According to DD-r2SCAN, C on O's site next to interstitial H in alpha-Al2O3 (R-3c) (net spin 1 μB at charge -2 and 0 μB at charge -3) (remark: one charge is never the lowest (negative U); the pair isn't bound at some charges; the carrier changes its orbital on the way; such barriers missed their lab check, and real ones can be far lower) has a classical barrier for electron capture at charge state -2 (configuration-coordinate diagram) of 0.12 eV, an electron capture barrier from Marcus theory (initial charge state -2) of 0.13 eV and a Marcus barrier for hole capture in charge state -3 of 1.65 eV.
At the hybrid DFT (HSE06) level, the H interstitial at the SiO2/Si0.75Ge0.25(110) interface (Si0.75Ge0.25 strained to Si) (d = 9.5 Å from interface 2 into Si0.75Ge0.25, q = +1: 2 Si neighbours, q = -1: 1 Si neighbours) (remark: one site in one model; a metastable level; this method missed its lab check; includes rebonding) shows a vertical charge transition level above the Si0.75Ge0.25 VBM (charge -1 → 0) of 0.01 eV, a Franck-Condon shift in the final state of the -1 → 0 charge transition of 0.19 eV and a ΔQ (0/-1) of 6.1 amu^½ Å.
At the RPBE//rev-vdW-DF2 level, hfac* + NH3* → Hhfac* + NH2* on Ir(100) (Hhfac: hexafluoroacetylacetone (enol), hfac: hexafluoroacetylacetonate) (remark: not checked against measurements) shows a reaction energy for separately adsorbed reactants and products of -0.01 eV.
According to ωB97M-V/C-PCM//B3LYP-D4, the aqueous cleavage of the Ga-N bond of Ga(OH)2(H2O)-NHGa(OH)2(H2O) (a cluster model of GaN) by HCl (3 further explicit waters, etchant at 1 mol/L, its parts already together, a path on which the metal first binds the new group) (remark: this method missed its lab check; includes the metal's uptake of water; the metal may hold too few waters; forms with a further bridge, which can be much lower, were left out) has a reactant-complex free energy at 25 °C, referenced to the free reactants of -37.8 kJ/mol.
At the ωB97X-D3(BJ) level, the gas-phase reaction Rh(NH2)2F4 + NH3 → Rh(NH2)3F3 + HF (remark: spin-contaminated) shows a reaction entropy change ΔS at 298 K and a pressure of 1 bar of -0.1 J/(mol K) and a ZPE contribution to the enthalpy of reaction of -2.6 kJ/mol.
At the optB88-vdW//rev-vdW-DF2 level, the reaction Cu(hfac)(vtms)(g) + 1/2 SiH4(g) → Cu(s) + 1/2 SiH3OC(CF3)(CHC(CF3)(O))(g) + 1/2 Hhfac(g) + vtms(g) (Hhfac: hexafluoroacetylacetone (enol), hfac: hexafluoroacetylacetonate, vtms: vinyltrimethylsilane, SiC5H12) (remark: this method missed its lab check, putting depositions too far uphill) shows a reaction energy (electronic) of -0.09 eV, a ΔG_rxn (200 °C, each gas at 1 bar) of -0.61 eV, a ΔG_rxn (300 °C, each gas at 1 bar) of -0.72 eV and a ΔG_rxn (400 °C, each gas at 1 bar) of -0.83 eV.
At the hybrid DFT (HSE06) level, the complex formed by a C dopant on an O site and an O vacancy in monoclinic Ga2O3 (at O sites with 4 Ga neighbors (average 2.01 Å) and 3 Ga neighbors (average 1.87 Å), spin moment 0 μB in the +2 charge state and 1 μB in the +1 charge state, with the +1 charge state in a metastable structure) (remark: one charge is never the lowest (negative U); such energies were too low in their lab check) shows a vertical photoionization energy for electron emission from charge state +1 of 3.01 eV.
At the rev-vdW-DF2 level, the band of the antisymmetric N-H stretch of NH2 bonded to two Hf (2 modes per cell) at the reacting site before the step N-H* + MoO2Cl2 → N-MoO2Cl* + HCl on aminated monoclinic HfO2(001) with 3.8 bridging NH2 and 3.8 bridging OH per nm² (lateral cell size 1.1 nm²) (remark: such values missed their lab check in r2SCAN+rVV10) shows an intensity-weighted ⟨ν̃_harm⟩ of 3456 cm^-1.
At the HSE06 on r2SCAN geometries level, an O atom (bonded to 3 In and 1 Zn; 3.58 Å from the defect) at an O vacancy holding one H (charge -1; as H on metal; the missing O was bonded to 1 In, 1 Ga and 1 Zn; nearest metals In at 1.8 Å, Zn at 2.1 Å, Ga at 2.3 Å, In at 3.2 Å and In at 3.3 Å) in non-crystalline In–Ga–Zn oxide with [In]:[Ga]:[Zn] = 2:3:1 (remark: such values missed their lab check; a learned potential made the glass; it may ionize in a larger cell; metals trap two of the electrons, and in HSE06 such forms are almost never as stable as charge +1; includes a lasting rearrangement of the glass) shows a ¹⁷O QCC (C_Q) of -2.24 MHz.
According to hybrid DFT (HSE06), defect complex of N_O and H near the interface of amorphous Al2O3 on amorphous InGaZn4O7 (d_int = 2.2 Å (in a-InGaZn4O7, from interface #1)) (remark: one site in one model; the passivant doesn't stay bonded at the defect; includes a wider rearrangement of the stack; its depth differs with its charge; this method missed its lab check) has a defect level (+5/+1) above EV of a-InGaZn4O7 of 1.31 eV and a defect level (+5/0) above EV of a-InGaZn4O7 of 1.30 eV.
According to DFT (r2SCAN), an In atom (with a share of the trapped electrons; neighbours O at 2.13, 2.27, 2.31, 2.34 and 2.49 Å; nearest metal Zn at 2.78 Å; 1.79 Å from the defect) at an O vacancy with one H 2.3 Å away (charge -1; as H on metal; the missing O was bonded to 1 In and 2 Zn; the metals nearest to the vacant site are Zn at 1.5 Å, Zn at 1.6 Å, In at 1.8 Å, In at 3.0 Å and In at 3.7 Å) in indium zinc oxide (amorphous, 5 In per 1 Zn) (remark: a learned potential made the glass; it may ionize in a larger cell; metals trap two of the electrons, and in HSE06 such forms are almost never as stable as charge +1) has an excess s-electron population in the atomic sphere over that of the same atom in the absence of the defect of 0.12.
At the HSE06 on r2SCAN+rVV10 geometries level, lithium and scandium co-doped ZnO, rocksalt phase, at 4.17% and 4.17% of the cation sites, respectively (0 GPa, Zn44Li2Sc2O48 quasirandom supercell, single configuration) (remark: the same calculation in r2SCAN+rVV10 missed its lab check) shows an energy relative to the wurtzite phase of 209.9 meV per formula unit.